Calculated properties

Compound & Space group & Theory & Remark & ΔE$_{mix}$ vs. I4/mmm Ti$_{2}$Cu$_{3}$ and I4/mmm Ti$_{2}$Ag$_{3}$ [meV atom⁻¹] \\
\hline
Ti$_{4}$Cu$_{5}$Ag & Cmmm, #65 & DFT-PBEsol & doubtful: the cell and its end members may not have kept one structure & 36.15 \\